Calculated properties

r2SCAN+rVV10 run on Y_1 on W(110) (remark: this method missed its lab check on metal adatoms) finished: adsorption energy from the free atom (negative if bound) = -5.517 eV
HSE06//r2SCAN+rVV10 run on 14.9 F/nm² adsorbed on the initially bare 4H-SiC (11-20) surface, reaction F(g) → F(surface), cell area 1.07 nm² (remark: r2SCAN+rVV10 missed its lab check on metals; a rebuilt layer, which a real surface needn't reach) finished: mean reaction energy (from zero up to this coverage) = -5.05 eV
GGA-PBEsol run on H-passivated Si0.5Ge0.5(100)-2×1 surface with one H atom per dimer atom, band of the wag of CH2 bonded to C and N (3 modes per cell) at the reacting site after the step Si-H* + Hf(NEtMe)4 → Si-Hf(NEtMe)3* + HNEtMe, simulation cell of 1.2 nm² (remark: not checked against measurements; one random arrangement of the alloy; the product may have lower forms) finished: infrared intensity (per cell, field normal to the surface) = 7.4 km/mol
r2SCAN with HSE06 band edges run on alpha-gallium oxide, S_O, under the most favourable growth conditions for the dopant, Δμ_S = 0 eV and Δμ_O = -2.1 eV relative to the elemental phases (remark: an unsure finite-size correction; not checked against measurements) finished: formation energy with Fermi level at valence band top (charge +4) = -4.85 eV
r2SCAN+rVV10 run on clean Rh(111), gain peak (mostly the umbrella of CH3 bonded to three Rh) in the infrared difference spectrum (after less before, reacting groups only, field normal to the surface, 20 cm-1 line width) of the step InMe3 → InMe2* + Me*, simulation cell of 1.0 nm² (remark: such values missed their lab check in r2SCAN+rVV10; the product may have lower forms) finished: harmonic wavenumber = 1186 cm-1
rev-vdW-DF2 run on SiH4 on Ru(0001) + 3.1 Me-amd/nm² precoverage, 1.59 nm² cell, Me-amd: N,N'-dimethylacetamidinate (remark: an adsorbed state may be short-lived; it may split as it lands) finished: shortest bond from adsorbate Si to surface Ru = 2.34 Å, shortest bond from adsorbate H to surface Ru = 1.68 Å, longest Si-H bond length within the adsorbate = 1.85 Å
GGA-PBEsol run on polar orthorhombic (Pca21) Hf0.5Zr0.5O2 with Mg on 6.25% of the cation sites and compensating vacancies on 3.12% of the O sites, (111) thin film under -2% epitaxial strain, equal biaxial, one Hf15Zr15Mg2O62 SQS supercell, single-domain, Cartesian 1 along the longest lattice vector of the polar cell, 3 along +P with fluorite as the zero of polarization (remark: not checked against measurements) finished: piezoelectric constant e33 = -1.20 C/m², piezoelectric constant e31 = -0.35 C/m², piezoelectric constant e32 = -1.22 C/m², piezoelectric constant e15 = 0.01 C/m², piezoelectric constant e24 = 0.79 C/m²
rev-vdW-DF2 run on W(CH3)6 on the Si-terminated tetragonal WSi2(112) surface at an initial I coverage of 4.8 atoms/nm², A = 1.24 nm² (remark: this method missed its lab check on clean surfaces) finished: adsorption energy (negative if bound) = -0.37 eV, change in adsorption energy from the clean surface (positive if weaker) = 0.22 eV